DFT results

La3CuO6, (110) film, about 10 Å thick (on the ordered crystal's own axes), with Se for the outermost O; HSEsol; calculated min. direct gap: 1.183 eV